Simulation summary

Within r²SCAN+rVV10, an unsupported 5-cation-layer HfO2 (011) slab cleaved from the centrosymmetric orthorhombic Pbcn phase (indexed with a = 4.9 Å, b = 5.7 Å, c = 5.2 Å, no adsorbates) (remark: not checked against measurements; it may have no barrier to the lower form; only metastable; the k-mesh can miss a band edge) is found to have an electron affinity from the bulk CBM, averaged over both surfaces of 1.49 eV.
The reaction SiCl4 → SiCl3* + Cl* (opening one of the surface's Si-Si bonds) on Si(100)-(2×1), with one Cl on each dimer atom (1.18 nm² cell, gas at 10 Pa) was studied in transition-state theory on HSE06-D3(BJ)//r²SCAN+rVV10 (remark: r2SCAN+rVV10 missed its lab check on sticking probabilities; the product can fall back, so it assumes a further step that takes 1 s), where its log₁₀ of the net reaction rate per surface site (s⁻¹) at 150 °C, side reactions ignored equals -41.2, its log₁₀ of the net reaction rate per surface site (s⁻¹) at 250 °C, side reactions ignored equals -33.2, its log₁₀ of the net reaction rate per surface site (s⁻¹) at 350 °C, side reactions ignored equals -27.9 and its log₁₀ of the net reaction rate per surface site (s⁻¹) at 450 °C, side reactions ignored equals -25.2.
Within r²SCAN+rVV10, the reaction N-H* + AlMe3 → N-AlMe2* + CH4 (first ligand exchange) on α-cristobalite SiO2(101) with a surface NH2 density of 4.9 nm⁻² (periodic cell with a 1.63 nm² cross section) (remark: the surface is metastable, as it has a lower form) is found to have a ZPE(TS) − ZPE(adsorbed reactants) of -0.08 eV, a zero-point correction to ETS − E(separated reactants) of -0.07 eV, a zero-point correction to the adsorption energy of the unreacted molecule of 0.00 eV and a ΔZPE (separated reactants → separated products) of -0.01 eV.
Within r²SCAN ΔSCF, Sn on In's site in CuAu-I ordered InGaAs2 (space group P-4m2) (In and Ga in alternate (001) planes (the real alloy is mostly random), charge +1, atom: Ga with 4 As at 2.47 to 2.52 Å, 4.2 Å from the defect) (remark: such values missed their lab check, which had only other elements; one k-point can split like atoms by about 0.3 eV) is found to have a Ga 2p core-electron binding energy shift (ΔCEBE) relative to the pristine lattice of 0.25 eV, a Ga 2p BE shift due to initial-state effects, relative to the perfect lattice of 0.25 eV and a screening contribution to the Ga 2p binding-energy shift with respect to the pristine crystal of 0.00 eV.